First-principles data

At the DFT-r2SCAN level, Co8ZrSc3 [R3m] shows a density of states within about 0.4 eV of the Fermi level of 1.245 states/eV per atom.

According to DFT-PBEsol, titanium-site magnesium (MgTi) in NbTiGe [P4/nmm] (1 in 8) has a density of states within about 0.4 eV of the Fermi level of 0.690 states/eV per atom.

At the DFT-r2SCAN level, a neutral silicon vacancy (VSi) (9-fold site) in ReTaSi [P31m] (27-atom cell) shows a density of states within about 0.4 eV of the Fermi level of 0.397 states/eV per atom.

According to DFT-PBEsol, a neutral antimony vacancy (VSb) in U2SbN2 [I4/mmm] (25-atom cell) has a density of states within about 0.4 eV of the Fermi level of 1.710 states/eV per atom, a spin polarisation near the Fermi level of 84.67 %, a net spin moment of the cell of 17.96 μB and a largest spin moment on one atom of 1.325 μB.

At the DFT-PBEsol level, a neutral zinc vacancy (VZn) in AlZnFe2 [P4/mmm] (32-atom cell) shows a density of states within about 0.4 eV of the Fermi level of 0.724 states/eV per atom, a spin polarisation near the Fermi level of -52.40 % and a largest spin moment on one atom of 2.165 μB.

According to DFT-r2SCAN, BiUTe [P4/nmm] has a density of states within about 0.4 eV of the Fermi level of 0.917 states/eV per atom, a spin polarisation near the Fermi level of 84.02 % and a largest spin moment on one atom of 2.752 μB.

According to DFT-PBEsol, a neutral silver vacancy (VAg) (site 2 of 3) in SnAg4Sr2Ge3 [P-4m2] (30-atom cell) has a density of states within about 0.4 eV of the Fermi level of 0.461 states/eV per atom.

At the optB88-vdW level, Pd12Sr [Immm] shows a density of states within about 0.4 eV of the Fermi level of 1.383 states/eV per atom.

According to r2SCAN+D3(BJ)-ATM, Ga substituting for B in Mg2Ir5B2Ge [P4/mbm] (1 in 8) has a density of states within about 0.4 eV of the Fermi level of 0.165 states/eV per atom.

At the DFT-PBEsol level, WAl5 [P6322] shows a density of states within about 0.4 eV of the Fermi level of 0.188 states/eV per atom.

At the HSEsol level, AlCu3Te4 [P-43m] shows a density of states within about 0.4 eV of the Fermi level of 0.403 states/eV per atom.

At the OFR2 level, Ni2Pt3PdFe3 [Cm] shows a density of states within about 0.4 eV of the Fermi level of 0.823 states/eV per atom, a spin polarisation near the Fermi level of -49.36 % and a largest spin moment on one atom of 3.146 μB.

At the HSEsol level, a neutral nickel vacancy (VNi) in NiGeP3 [Cc] (30-atom cell) shows a density of states within about 0.4 eV of the Fermi level of 0.220 states/eV per atom.

At the DFT-r2SCAN level, Al5Ga [P-3m1] shows a density of states within about 0.4 eV of the Fermi level of 0.381 states/eV per atom.

At the DFT-PBEsol level, hafnium-site molybdenum (MoHf) (next to 3 C and 3 N) in ZrHf2C2N [P3m1] (1 in 8) shows a density of states within about 0.4 eV of the Fermi level of 0.258 states/eV per atom.

At the DFT-r2SCAN level, Si substituting for Ga (7-fold site) in Ca3Ni3Ga8 [P-1] (1 in 16) shows a density of states within about 0.4 eV of the Fermi level of 0.340 states/eV per atom.

According to DFT-HSE06, a neutral carbon vacancy (VC) (site 3 of 3) in Nb3Ti5C4 [Cm] (24-atom cell) has a density of states within about 0.4 eV of the Fermi level of 0.465 states/eV per atom.

At the DFT-HSE06 level, BaAlGe [P63/mmc] shows a density of states within about 0.4 eV of the Fermi level of 0.406 states/eV per atom.

According to DFT-PBEsol, oxygen-site sulfur (SO) (next to 4 Ga) in Ga5CuO8 [F-43m] (1 in 16) has a density of states within about 0.4 eV of the Fermi level of 0.292 states/eV per atom, a net spin moment of the cell of 0.078 μB and a largest spin moment on one atom of 0.067 μB.

According to r2SCAN+SOC, barium-site lanthanum (LaBa) (next to 3 Ba, 12 Mg and 1 Sr) in Mg8SrBa3 [P3m1] (1 in 9) has a density of states within about 0.4 eV of the Fermi level of 0.771 states/eV per atom.

At the DFT-r2SCAN level, CuPr2BaO5 [P4/mbm] shows a density of states within about 0.4 eV of the Fermi level of 0.348 states/eV per atom, a spin polarisation near the Fermi level of 99.83 % and a largest spin moment on one atom of 1.704 μB.

According to DFT-PBEsol, a neutral Kr interstitial in La3Se2S [P-3m1] (24-atom cell) has a density of states within about 0.4 eV of the Fermi level of 0.533 states/eV per atom.

At the DFT-PBEsol level, Cu8AgPt3 [Pmmm] shows a density of states within about 0.4 eV of the Fermi level of 0.462 states/eV per atom.

At the rSCAN level, ZrW2MoS8 [Pmm2] shows a density of states within about 0.4 eV of the Fermi level of 0.248 states/eV per atom.